Within LDA, Ba2AgB2S6 (C2/m) is found to have a D(E) averaged from about 0.4 eV below to about 0.4 eV above EF of 0.197 states/eV per atom. A neutral vacant copper site in tetragonal Hf2AgCu (No. 99) (32-atom supercell, elemental reference states) was studied in r2SCAN, where its formation energy equals 1.10 eV. Within PBEsol, tetragonal Hf8Al (No. 139) is found to have a formation energy of -0.08 eV/atom. Within HSE12s, orthorhombic Mn7FeAl8 (No. 65) (middle pair) (remark: doubtful: it includes the strain energy of another functional's geometry) is found to have a pair interaction energy E_int (negative values indicate attraction) of 0.147 eV. HgSe (Pnma) was studied in rev-vdW-DF2, where its formation energy equals -0.10 eV/atom. Measurements on HgSe (F-43m) find a formation enthalpy of -10.4 kcal/mol (298 K). Within PBEsol+D3(BJ), a two-dimensional (2D) nanosheet of triclinic AgBSe2 (No. 2) (1 layer thick) is found to have an ionization energy of 5.61 eV. Within r2SCAN, a substitutional titanium impurity at the vanadium site in TiAl3-type VPd3 (substituted fraction x = 1/8) is found to have a lattice constant a of 3.859 angstrom, a c-axis length of 7.785 angstrom, an average bond length at the dopant site (12 nearest neighbors) of 2.745 angstrom and a volumetric strain based on volume per atom of 0.413 %. A (11-20)-oriented film of CaAuAs (around 11 Å in thickness, indices relative to the ordered structure's axes, outermost As exchanged for Bi) was studied in rev-vdW-DF2 (remark: doubtful), where its work function φ equals 3.85 eV. Within LDA, the (110) surface of Ni4Zn (I4/m) (11.7 Å film) (remark: doubtful: it includes the strain energy of another functional's geometry) is found to have a γ_surf of 2.99 J/m2. tetragonal Mn2IrCo2NiGa2 (No. 115) was studied in PBEsol+DMFT, where its largest lasting magnetic moment of any d shell in the paramagnetic regime equals 3.501 μ_B and its max. instantaneous d moment equals 3.672 μ_B. Within PBEsol, delta-Pd2Al3 is found to have a D(E) averaged from about 0.4 eV below to about 0.4 eV above EF of 0.240 states/eV per atom. A neutral vacant titanium site (site 3 of 4) in orthorhombic Ti4TaV3Si8 (No. 25) (32-atom simulation cell) was studied in rev-vdW-DF2, where its D(E) averaged from about 0.4 eV below to about 0.4 eV above EF equals 0.659 states/eV per atom. A neutral tellurium-on-arsenic antisite (site 2 of 2) in triclinic La6BiAs3Te2 (No. 2) (36-atom supercell, elemental reference states) was studied in r2SCAN, where its formation energy equals 0.16 eV. triclinic Zr2TaSe5Te (No. 1) was studied in r2SCAN+D3(BJ), where its lattice constant a equals 3.699 angstrom, its length of lattice vector b equals 6.371 angstrom and its c-axis length equals 9.816 angstrom. Within PBEsol, the (110) tetragonal Hf5Zn3 surface (No. 123) (t_film = 6.8 Å) is found to have a γ_surf of 2.01 J/m2. A substitutional bismuth impurity at the antimony site (next to 4 Ga) in trigonal Ga2AlSb3 (No. 157) (substituted fraction x = 1/18) was studied in PBEsol, where its substitution energy E_sub equals 0.41 eV.